Calculations on Au3 Zn1 [Cmmm] (on the lattice of Au3Ag) with HSE03 (remark: doubtful) yield a mean Fermi velocity of 12.70 10⁵ m/s.
Calculations on hcp calcium metal with DFT-LDA yield a mean Fermi velocity of 2.755 10⁵ m/s, a shear modulus (Hill average) of 10.25 GPa, a Young's modulus (Hill average) of 26.16 GPa, an energy relative to the fcc structure of -0.58 meV/atom, a Poisson's ratio (Hill average) of 0.277 and a longitudinal speed of sound in a polycrystal of 4.371 km/s. As measured, Ca (Fm-3m) has a Poisson's ratio of 0.31 (348 K). As measured, Ca (fcc, Fm-3m) has a shear modulus of 7.4 GPa and a Young's modulus of 19.6 GPa (300 K, annealed). As measured, Ca (α (Cu type, fcc), Fm-3m) has a longitudinal speed of sound of 4180 m/s.
Calculations on InGa2Zn [P4/mmm] with GGA-PBEsol (remark: doubtful) yield a mean Fermi velocity of 12.28 10⁵ m/s.
Calculations on TiMo2Ru [F-43m] (at 9 GPa) with HSE06 hybrid DFT yield a mean Fermi velocity of 4.377 10⁵ m/s.
With DFT-LDA, we obtain for Ir3 Ru1 [Pm-3m] (remark: doubtful) a mean Fermi velocity of 6.598 10⁵ m/s.
Calculations on face-centered cubic zinc metal with r2SCAN+D3(BJ) (remark: doubtful) yield a mean Fermi velocity of 14.06 10⁵ m/s and an energy relative to the hcp structure of 42.08 meV/atom.
Calculations on Hf2 In1 Nb1 [P4/mmm] with OFR2 (remark: doubtful) yield a mean Fermi velocity of 3.764 10⁵ m/s.
Calculations on Au1 Cu1 In2 [P4/mmm] (at 10 GPa) with r2SCAN meta-GGA (remark: doubtful) yield a mean Fermi velocity of 10.71 10⁵ m/s.
Calculations on L12 Ni3Ge [Pm-3m] with DFT-LDA yield a mean Fermi velocity of 1.488 10⁵ m/s.
With r2SCAN meta-GGA, we obtain for Sn1 Ti3 [Pm-3m] (+0.5% uniaxial strain along [111]) (remark: doubtful) a mean Fermi velocity of 1.888 10⁵ m/s.
With GGA-PBEsol, we obtain for Cu3 Pt1 [Pm-3m] (+1.2% biaxial strain in the (001) plane) (remark: doubtful) a mean Fermi velocity of 5.681 10⁵ m/s.
Calculations on Er2 La1 Tl1 [P4/mmm] with GGA-PBEsol yield a mean Fermi velocity of 0.800 10⁵ m/s, a spin polarisation near the Fermi level of -77.82 % and a largest spin moment on one atom of 2.460 μB.
Calculations on Ag1 Sb1 Sn1 [I4mm] with r2SCAN+SOC (remark: doubtful) yield a mean Fermi velocity of 7.943 10⁵ m/s.
With GGA-PBEsol, we obtain for Cu1 Ga1 Zn2 [P4/mmm] (remark: doubtful) a mean Fermi velocity of 9.421 10⁵ m/s.
With GGA-PBEsol, we obtain for La2 Sc1 Y1 [I-4m2] a mean Fermi velocity of 2.658 10⁵ m/s, a shear modulus (Hill average) of 14.18 GPa, a Young's modulus (Hill average) of 37.52 GPa, an elastic constant C11 of 40.71 GPa, an elastic constant C12 of 34.59 GPa and an elastic constant C13 of 28.69 GPa.
With r2SCAN+D3(BJ)-ATM, we obtain for BaSrCuZn [R3m] (remark: doubtful) a mean Fermi velocity of 3.744 10⁵ m/s.
With WC, we obtain for BaLa [P-3m1] (on the lattice of BaSr) (remark: doubtful) a mean Fermi velocity of 1.760 10⁵ m/s.
With rev-vdW-DF2, we obtain for L12 Pt3Cd (remark: doubtful) a mean Fermi velocity of 3.839 10⁵ m/s.
With HSE06 hybrid DFT, we obtain for Au1 Mo1 [P21/m] a mean Fermi velocity of 6.794 10⁵ m/s.
With SCAN, we obtain for MgGa3 [Pm-3m] (remark: doubtful) a mean Fermi velocity of 12.81 10⁵ m/s.
With r2SCAN+D3(BJ)-ATM, we obtain for In1 Pd2 [R3m] (remark: doubtful) a mean Fermi velocity of 6.725 10⁵ m/s.
With MGGAC, we obtain for Hf1 Mo2 Zr1 [Fm-3m] (on the lattice of HfTaMo2) a mean Fermi velocity of 4.586 10⁵ m/s.
Calculations on Cu1 In1 Sn2 [P4/mmm] with GGA-PBEsol (remark: doubtful) yield a mean Fermi velocity of 9.557 10⁵ m/s.
With BEEF-vdW, we obtain for CuSn2Sb [R3m] (remark: doubtful) a mean Fermi velocity of 8.339 10⁵ m/s.